DFT results

formula & space group & system & method & remark & result \\
\hline
diamond cubic Si & Fd-3m & Ag-H pair (Ag$_{Si}$–H$_{i}$), ground-state structure at each charge state q & HSE06 & - & change in defect formation energy at -1.5% volumetric strain under hydrostatic deformation, charge state -1, Fermi level at the VBM 83 meV; formation energy relative to the unstrained crystal at -2% biaxial strain in the (001) plane, most stable orientation, defect charge -1, Fermi energy at the valence band edge 2 meV; change in defect formation energy at -1% strain under uniaxial stress along [110] for charge state -1, most favorable orientation, Fermi level at the VBM -102 meV; change in defect formation energy at +1% strain under uniaxial stress along [110] for charge state -1, most favorable orientation, Fermi level at the VBM -124 meV \\
InP & F-43m & Cu substituting for In at the In-core 60° perfect dislocation, Burgers vector 1/2⟨110⟩, line along ⟨110⟩, glide plane (111), core structure: glide set, with a 5/7 ring and a single period, one defect per 16.7 Å of line & HSE06 on r2SCAN geometries & not checked against measurements & equilibrium charge state q at the dislocation core for E$_{F}$ = E$_{VBM}$ + E$_{g}$/2 0.00 e; ground-state charge of the defect in bulk material away from the dislocation, E$_{F}$ at the middle of the band gap -2 e; ε(0/-2) − E$_{VBM}$,bulk at the core 1.00 eV; charge transition level ε(0/-1) in the bulk, relative to the VBM 0.21 eV; charge transition level ε(-1/-2) in the bulk, relative to the VBM 0.65 eV \\
4H-SiC & - & Si-F pair (Si$_{C}$–F$_{i}$), quasi-cubic (k) C site, total magnetic moment 1 μB for q = +2 and 0 μB for q = +1, metastable configuration for q = +2 & HSE06 & one charge is never the lowest (negative U); such energies were too low in their lab check & vertical photoluminescence energy for electron capture at charge +2 2.63 eV; Franck-Condon photoionization energy for hole release from charge +2 0.51 eV \\
amorphous 2:1:1 indium-gallium-zinc oxide & - & In atom (bonded to 6 O; 3.18 Å from the defect) at an O vacancy with one H 2.6 Å away (charge -1; as H on metal; the missing O was bonded to 1 In, 1 Ga and 2 Zn; the metals nearest to the vacant site are Ga at 1.6 Å, In at 1.7 Å, Zn at 2.2 Å, Zn at 2.3 Å and Zn at 3.6 Å) & LAK on r2SCAN geometries & such values missed their lab check, which had only other elements; a learned potential made the glass; metals trap two of the electrons, and in HSE06 such forms are almost never as stable as charge +1 & ¹¹⁵In C_Q -218 MHz \\
reaction Co(tmeda)Cl2* → CoCl2* + tmeda* on Co/Si-terminated CoSi(100) precovered with 20.5 Co per nm² & - & 1.56 nm² cell, tmeda: tetramethylethylenediamine & RPBE//rev-vdW-DF2 & may include the slab's own magnetism; only an estimate, as no saddle converged; the top lies below the separated reactants or products & transition-state energy referenced to the vapor-phase reactant -1.18 eV \\
amorphous In-Ga-Zn oxide (In:Ga:Zn = 1:2:1) & - & Ga atom (bonded to 4 O at 1.83 to 1.88 Å) (the lower in coupling of 2 such), defect-free, quenched sample 6 & HSE06 on r2SCAN geometries & such values missed their lab check; a learned potential made the glass & ⁷¹Ga QCC (C_Q) -10.2 MHz \\
amorphous gallium zinc oxide with an atomic Ga:Zn ratio of 1:5 & - & Zn atom (neighbours O at 1.90, 2.01 and 2.17 Å; H at 1.63 Å; nearest metal Zn at 2.62 Å; 1.63 Å from the defect) at an O vacancy holding two H (charge 0; as two H on metals; the missing O was bonded to 1 Ga and 3 Zn; nearest metals Ga at 1.6 Å, Zn at 2.1 Å, Zn at 2.2 Å, Zn at 3.0 Å and Zn at 3.5 Å) & r2SCAN ΔSCF & not checked against measurements; a learned potential made the glass; includes a lasting rearrangement of the glass & zinc 2p core-level binding energy minus its mean value in the film without defects -0.10 eV \\
amorphous SiO2 with 1.4 free OH per nm² & - & one impact of a neutral 25 eV Kr atom, incident along the normal, on a line that passes 0.34 Å from O 0.6 Å below the top and 1.46 Å from Si 1.2 Å below the top, slab at 0 K & RPBE on r2SCAN geometries & not checked against measurements; a longer run might end differently; one trajectory, not a mean; a learned potential made the glass; too near zero to tell its sign & ΔE$_{final}$ of the relaxed Kr-holding slab and everything that left it, at rest, relative to the untouched slab plus free Kr 0.08 eV \\
bare monoclinic ZrO2(-111) & - & surface Zr atom (bonded to 6 O, and to F of the adsorbate; 1.3 Å below the adsorbate-free surface's top heavy atom) beside reacted SiMe3F (split into C3H9Si (on O) and F (on Zr)), coverage 0.75 per nm² & PBEsol ΔSCF on r2SCAN+rVV10 geometries & its lab check passed, but had no case like this; other products may be lower; less sure for a transition metal in a compound & Zr 3d5/2 core-level shift with respect to the substrate line 0.11 eV \\
reaction Ni(iPr-amd)2* → Ni(CH3CH(CH3)NC(CH2)NCH(CH3)CH3)(iPr-amd)* + H* on Ni/Si-terminated NiSi(111) precovered with 3.9 Cl per nm² & - & 1.54 nm² cell, iPr-amd: N,N'-diisopropylacetamidinate & optB88-vdW//rev-vdW-DF2 & the same calculation in rev-vdW-DF2 missed its lab check on clean surfaces' barriers; the saddle has no imaginary mode on a rigid slab; the surface itself rearranges; the layer rearranges into a higher form than its reference, and a lower one may exist; the search may have missed a lower arrangement of the layer & transition-state energy referenced to the vapor-phase reactant -1.13 eV \\
aminated monoclinic HfO$_{2}$(001) slab with 3.8 NH$_{2}$ and 3.8 OH per nm², both in bridge sites & - & C atom (bonded to O and 2 C, and to N of the surface) of intact adsorbed hexafluoroacetylacetone (enol), adsorbate coverage of 0.95 per nm² & r2SCAN+rVV10 & the surface is metastable, as it has a lower form; at best metastable, as a reacted form is lower; a bond of the surface opens & carbon–oxygen bond length 1.38 Å; d$_{min}$(C–C) 1.51 Å; longest C–C bond 1.55 Å; C–N(surf) bond length 1.50 Å; height h above the top non-H atom of the adsorbate-free slab 1.6 Å \\
β-Ga$_{2}$O$_{3}$ & - & S-vacancy pair (S$_{O}$–V$_{Ga}$), with the Ga site 4-coordinated by O (⟨d⟩ = 1.84 Å) and the O site 3-coordinated by Ga (⟨d⟩ = 1.87 Å), net spin moment 1 μ_B at q = 0, 0 μ_B at q = -1 & DD-r2SCAN & the same atoms are lower as another defect; the host also self-traps holes; such values missed their lab check & emission bandwidth at 0 K for hole capture by a center of charge -1 0.50 eV \\